DFT results

crystal	system	functional	As–Zn nearest-neighbour bond length for charge +1 [Å]	As–Zn nearest-neighbour bond length for charge -1 [Å]
cubic TeZn	As at an interstitial site (As$_{\mathrm{i}}$)	HSE	2.33	2.32